DFT results

| formula | symmetry | system | method | remark | result |
|---|---|---|---|---|---|
| Ru(C6H6)(chd)* → Ru(cyclo[CCHCHCHCHCH])(chd)* + H* on Ru(0001), CO precoverage 3.8 nm⁻² | - | 1.59 nm² cell, chd: 1,3-cyclohexadiene | rev-vdW-DF2 | this method missed its lab check on clean surfaces' barriers; an adsorbate's ring lies on the surface, and has nearly left its metal | E_TS − E(separately adsorbed products) 3.24 eV |
| non-crystalline Ga-Zn oxide of metal composition Ga:Zn = 1:5 | - | Zn atom (with a share of the trapped electrons; neighbours O at 1.96, 2.05 and 2.19 Å; nearest metal Zn at 2.64 Å; 1.65 Å from the defect) at an O vacancy (charge 0; the missing O was bonded to 4 Zn; nearest metals Zn at 1.6 Å, Zn at 1.7 Å, Zn at 1.7 Å, Zn at 2.0 Å and Zn at 3.1 Å) | r²SCAN | not checked against measurements; a learned potential made the glass; with the core hole its sign may differ | initial-state Zn 1s core-level binding energy shift relative to the Zn average in the defect-free film 1.44 eV; initial-state Zn 1s core-level binding energy shift relative to the same atom in the defect-free structure 1.02 eV |
| decomposition of adsorbed AlH2(CH3) to adsorbed AlH2 and adsorbed CH3 on Al/Ru-terminated RuAl(110) | - | - | harmonic transition-state theory on optB88-vdW//rev-vdW-DF2 | the same calculation in rev-vdW-DF2 missed its lab check on barriers; the barrier may be far too high, as the path may not begin at the reactant's lowest pose; no saddle, as the path falls straight to the products | log10(k_rev/s⁻¹) at 300 °C, per site at unit coverages 9.9; log10 of the reactive sticking probability at 300 °C 0.0 |
| saddle-point configuration for an inward F hop at the (Co,Si)-terminated CoSi2(110) surface | - | the most weakly bound atom of an adsorbed layer of 4.9 F atoms/nm² (4 per cell), with the others left on the surface, between its most stable site up to 2.15 Å deep and that 2.15 to 4.3 Å deep | rev-vdW-DF2 | - | ν_⊥(F) (lower of two modes perpendicular to the path, fixed host) 135 1/cm; F vibrational frequency (higher of two transverse modes, frozen lattice) 327 1/cm |
| single gold adatom at a close-packed step of Ta(110) | - | - | transition-state theory on RPBE with PBEsol's prefactor | the same calculation in r2SCAN+rVV10 missed its lab check on barriers | per-path rate constant for adatom hopping on the terrace at 25 °C 1.1e+06 s⁻¹; per-path rate constant for adatom hopping on the terrace at 100 °C 1.6e+07 s⁻¹; per-path rate constant for adatom hopping on the terrace at 250 °C 3.7e+08 s⁻¹; per-path rate constant for adatom hopping on the terrace at 400 °C 2.1e+09 s⁻¹ |
| Si–Si bond cleavage in the silicon cluster model SiH2(OH)-SiH3 by HF2⁻ in the presence of NH4⁺ in aqueous solution | - | 3 further explicit waters, etchant at 1 mol/L, its parts already together, a second alternative to the lowest path found, associative path | r2SCAN-D4/SMD//B3LYP-D4 | this method missed its lab check | ΔG‡ at 25 °C (maximum rise in G from the reactants or any prior minimum) 79.5 kJ/mol |
| amorphous SiO2 of low density | - | one NO molecule, at one cell's bottleneck, in a ring of 8 Si and 8 O atoms, centred 2.39 Å from the nearest atom of the undisturbed glass, closest contact N to O 2.58 Å | PBE0-D3(BJ) on r2SCAN+rVV10 geometries | not checked against measurements; the glass is a bond-switching model; the search can miss sites where the gas takes an electron or reacts | E_a for permeation (highest transition state on the easiest route through the glass vs. the free gas) 0.40 eV; activation energy for diffusion, from the most stable site to the top of the easiest path through the glass 0.65 eV |
| aqueous cleavage of the Si-C bond of SiF3-CH2SiH3 (a cluster model of SiC or SiCO) by OH⁻ with N(CH3)4⁺ | - | 3 further explicit waters, etchant at 1 mol/L, its parts already together, associative path | ωB97M-V/SMD//B3LYP-D4 | this method missed its lab check; the change with temperature is unreliable | ΔG‡ at 80 °C (maximum rise in G from the reactants or any prior minimum) 142.1 kJ/mol; log10 k (Eyring, per bond, k in s⁻¹, 80 °C, 1 M preassociated etchant) -8.2 |
| In-Ga-Zn oxide (amorphous, 2:1:2 metal atomic ratio) | - | O atom (neighbours Ga at 1.83 Å (which has 4 O), Zn at 1.97 Å (3 O), In at 2.13 Å (4 O); 2.75 Å from the defect) at an O vacancy (charge 0; the missing O was bonded to 2 In and 1 Zn; nearest metals In at 1.7 Å, In at 1.9 Å, Zn at 2.0 Å, Zn at 2.9 Å and Ga at 3.6 Å), 1 eV broadening, energy scale calibrated to ZnO's measured peak | r2SCAN with a full core hole | not checked against measurements; a learned potential made the glass | O K-edge absorption cross section at the 1st of 3 peaks 0.96 Mb; O K-edge absorption cross section at the 2nd of 3 peaks 1.20 Mb; σ_abs at the 3rd of 3 O K-edge peaks 0.36 Mb |
| threefold-coordinated Si with two O and one Si neighbours and an unpaired dangling bond, near the SiO2/Si(110) interface | - | 1.4 Å into the amorphous SiO2 from interface 1, total charge 0, reaction: Si• + HF → Si-F + H | HSE | one path at one site in one model; not checked against measurements | reaction energy at infinite separation of reactants and products -0.58 eV |
| β-Si3N4(0001) with 6.0 NH2 and 6.0 NH per nm² | - | C atom (in C2H10N3Si; bonded to 3 H and N; one of 2 alike) of the adsorbed product of the step N-SiH(NMe2)2* + N2H4 → N-SiH(NMe2)(NHNH2)* + HNMe2 (earlier: SiH(NMe2)3 binds at N-H and loses NMe2 as HNMe2), coverage 0.67 per nm² | HSE06 ΔSCF on r2SCAN+rVV10 geometries | its lab check passed, but had no case like this; the product may have lower forms | C 1s binding energy (referenced to the vacuum level of the adsorbate-free surface, calibrated to one measured line) 289.97 eV |
| amorphous In-Ga oxide (In:Ga = 1:5) | - | Ga atom (bonded to 5 O; 2.76 Å from the defect) (the higher in coupling of 2 such) at interstitial H (charge -1; as a hydroxyl; nearest metals Ga at 2.6 Å, Ga at 2.6 Å, Ga at 2.8 Å, Ga at 2.8 Å and In at 3.0 Å) | HSE06 on r2SCAN geometries | such values missed their lab check; a learned potential made the glass; the structure isn't a minimum in HSE06; metals trap two of the electrons, and in HSE06 such forms are almost never as stable as charge +1; includes a lasting rearrangement of the glass | ⁷¹Ga quadrupolar coupling constant C_Q 9.5 MHz |
| NbSi2 (niobium disilicide) | P6222, No. 180 | vacancy-assisted scandium migration, on Nb's site, paired with a vacancy of Nb | PBEsol on r2SCAN geometries | the same calculation in r2SCAN missed its lab check; an upper bound | activation energy of diffusion at a fixed vacancy concentration 4.91 eV |
| bixbyite diindium trioxide | Ia-3, No. 206 | nearest-neighbor Ti_{In}–V_{O} pair, on the In site with 6 O neighbours at a mean 2.19 Å, net spin 1 μB at charge +2 and 0 μB at charge +1, in a metastable form at charge +1 | HISS | a lower state was found; one charge is never the lowest (negative U); the pair isn't bound at some charges; the host also self-traps holes; such barriers missed their lab check, and real ones can be far lower | classical barrier to hole trapping by the defect in charge state +1, from configuration-coordinate curves 1.24 eV |
| an O vacancy holding one H in amorphous In-Ga-Sn oxide (In:Ga:Sn = 1:1:1) | - | mean over sites | HISS | a learned potential made the glass; not checked against measurements | reaction energy per H for filling the vacancy from H2 gas (negative = favorable), charge state 0 when empty and +1 when filled, Fermi level at the CBM -0.11 eV; reaction energy per H for filling the vacancy from H2 gas (negative = favorable), charge state +2 when empty and +1 when filled, Fermi level at the CBM -0.65 eV |
| In-Ga-Zn oxide (amorphous, 1:4:1 metal atomic ratio) | - | 11 O atoms (those within 4 Å of the defect) at an O vacancy (charge +2; the missing O was bonded to 2 Ga and 2 Zn; nearest metals Ga at 2.0 Å, Zn at 2.4 Å, Ga at 2.8 Å, Zn at 2.9 Å and Zn at 3.3 Å) | r²SCAN | not checked against measurements; a learned potential made the glass; without the cell's charged background, about 0.2 eV higher per unit of positive charge | average initial-state O 1s BE shift vs. the same atoms in the defect-free cell 0.12 eV |
| monoclinic hafnium(IV) oxide | - | nearest-neighbor Si_{Hf}–Ti_{Hf} pair, charge -1, C1 symmetry, local vibrational mode: the 3rd highest of 3, mainly a stretch of O-Si | r²SCAN | its lab check passed, but had no case like this; may lie within the host's longitudinal optical band | harmonic vibrational frequency 858 1/cm; wavenumber ν̃ in the harmonic approximation (Si-30 replacing Si-28 on the defect's Si site) 850 1/cm; harmonic vibrational frequency with ¹⁸O substituted for ¹⁶O at an O site 1.66 Å from the defect Si atom 832 1/cm |
| zinc-blende boron nitride | - | nearest-neighbor Si_{B}–V_{B} pair, charge +1, spin 3/2, about Cs symmetry, nucleus: B with 4 N at 1.53 to 1.58 Å, 3.1 Å from the atom with the most spin, mean of 4 alike | HSE | in a test radical the isotropic part was over 25% off the all-electron value | boron-11 hyperfine tensor eigenvalue closest to zero -4.62 MHz; intermediate-magnitude principal value of the ¹¹B hyperfine tensor -7.46 MHz; ¹¹B hyperfine tensor eigenvalue of largest magnitude -8.20 MHz; core polarisation term of the ¹¹B isotropic HFCC 0.61 MHz |
| NH2 on Rh(100) | - | 1.16 nm² cell | rev-vdW-DF2 | - | eΦ at an adsorbate coverage of 11.2 per nm² 2.54 eV; adsorbate Bader charge, averaged over the adlayer, at 11.2 adsorbates/nm² -0.32 e; eΦ at an adsorbate coverage of 12.0 per nm² 3.02 eV; adsorbate Bader charge, averaged over the adlayer, at 12.0 adsorbates/nm² -0.30 e; eΦ at an adsorbate coverage of 13.8 per nm² 3.53 eV; adsorbate Bader charge, averaged over the adlayer, at 13.8 adsorbates/nm² -0.28 e |
| 4H-SiC(0001):OH (1 OH per top Si) | - | gain peak (mostly the O-H stretch of weakly hydrogen-bonded OH bonded to Mo and Si; the higher in wavenumber of 2 such) in the infrared difference spectrum (after less before, reacting groups only, field normal to the surface, 20 cm-1 line width) of the step O-H* + MoO2Cl2 → O-MoO2Cl* + HCl, 1.0 nm² cell | r2SCAN+rVV10 | not checked against measurements; an idealized termination; the product may have lower forms | gain in integrated IR intensity per cell, taken as that of one line of matching height 10 km/mol |
| Au (gold) | Fm-3m, No. 225 | point defect Bi_{Au} | r²SCAN | - | Bader charge on Bi 0.79 e; local magnetic moment on Bi 0 Bohr magnetons; relaxation volume ΔV_rel 11.4 Å³; shortest bismuth-gold distance 3.00 Å |
| H2PO4⁻-induced splitting of the B–O bond in the borosilicate glass model B(OH)F-OSi(OH)3 under aqueous conditions | - | 3 further explicit waters, etchant at 1 mol/L, associative path | ωB97M-V/SMD//B3LYP-D4 | this method missed its lab check; the change with temperature is unreliable | ΔG‡ at 80 °C (maximum rise in G from the reactants or any prior minimum) 40.6 kJ/mol; log10 of the pseudo-first-order Eyring rate constant per bond in s⁻¹ at 80 °C and 1 mol/L etchant 6.9; ΔG‡ at 160 °C (maximum rise in G from the reactants or any prior minimum) 44.7 kJ/mol; log10 of the pseudo-first-order Eyring rate constant per bond in s⁻¹ at 160 °C and 1 mol/L etchant 7.6 |
| amorphous Al2O3 with 7.2 F atoms/nm² | - | C atom (bonded to 3 H and C; one of 2 alike) of intact adsorbed AlMe2(OiPr), coverage 0.90 per nm² | HSE06 ΔSCF on r2SCAN+rVV10 geometries | not checked against measurements; one small patch, and a learned potential made the glass; the surface is metastable, as it has a lower form; a bond of the surface opens | C 1s core-level shift with respect to C bound to 3 H and one C in gas-phase dimethylaluminum isopropoxide (DMAI) 0.36 eV |
| non-crystalline In-Zn oxide of metal composition In:Zn = 1:5 | - | metal with a share of the trapped electrons at interstitial H (charge -1; with two electrons trapped on metals) | HSE06 on r2SCAN geometries | such values missed their lab check, which had only other elements; a learned potential made the glass; most sites may ionize in a larger cell; most sites include a lasting rearrangement of the glass; most sites are probably less stable than at charge +1 | mean abs(C_Q) of ¹¹⁵In over 14 sites where the atom is In 285 MHz; min. absolute ¹¹⁵In QCC (C_Q, 14 In sites) 128 MHz; max abs(C_Q) for ¹¹⁵In over 14 sites where that atom is In 432 MHz; standard deviation (1σ) of the magnitude of the ¹¹⁵In quadrupolar coupling constant C_Q over 14 In sites 102 MHz; ¹¹⁵In NMR quadrupolar coupling magnitude abs(C_Q), averaged over the 7 sites with 3 In–O bonds each 347 MHz; ¹¹⁵In NMR quadrupolar coupling magnitude abs(C_Q), averaged over the 6 sites with 4 In–O bonds each 218 MHz |